First-principles data

PtSbTe (space group P2_13) by GGA-PBEsol → average volume per atom 23.4 Å³/atom
SrMg2P2 (space group P-3m1) by GGA-PBEsol → average volume per atom 22.7 Å³/atom
Mg3Zn5CdSe9 (space group P31m) by GGA-PBEsol → average volume per atom 24.2 Å³/atom
PtGaAl4 (space group I41/amd) by GGA-PBEsol → average volume per atom 17.5 Å³/atom
Ca2Pd2Bi (space group P4/mbm) by GGA-PBEsol → average volume per atom 22.3 Å³/atom
Pd4CoCu3O8 (space group R-3m) by r²SCAN → average volume per atom 10.8 Å³/atom
CaYPt2 (space group P4/mmm) by r2SCAN+SOC → average volume per atom 21.1 Å³/atom
CaAlGaB2O7 (space group R3c) by GGA-PBEsol → average volume per atom 13.4 Å³/atom
NbPtCu2Ni2 (space group Imm2) by SevenNet-0 (machine-learned potential) → average volume per atom 12.8 Å³/atom
Mn2FeAs (space group F-43m) by PET-OMat-S (machine-learned potential) → average volume per atom 11.7 Å³/atom
ordered Al0.5Ga0.5N (space group P3m1) by r²SCAN → average volume per atom 10.9 Å³/atom
Heusler MgPd2Sb by r²SCAN → average volume per atom 17.1 Å³/atom
SrCoIrGe2 (space group F222) by r²SCAN → average volume per atom 18.4 Å³/atom
YNbSn (space group P4/nmm) by MACE-MPA-0 (machine-learned potential) → average volume per atom 24.5 Å³/atom
Pb4GeTe5 (space group I4) by HSE → average volume per atom 33.4 Å³/atom
Mn2FePdCoNi (space group I4mm) by r²SCAN → average volume per atom 12.9 Å³/atom